DFT results

## elementary step CH₃OH* → CH₃* + OH* on the Mo(321) surface precovered by acetylacetonate (1.8 per nm²), 1.67 nm² cell, acac: acetylacetonate
r2SCAN+rVV10//rev-vdW-DF2 results
remark: the same calculation in rev-vdW-DF2 missed its lab check on clean surfaces' barriers; the layer has a lower arrangement that the search missed; the program warned about an electronic state
activation barrier from the adsorbed reactant: 0.82 eV
reverse activation barrier from the separately adsorbed products: 3.29 eV